Formula	Symmetry	Method	Formation energy [eV per atom]
TiRuTeO7	P-1	r2SCAN+rVV10	-1.78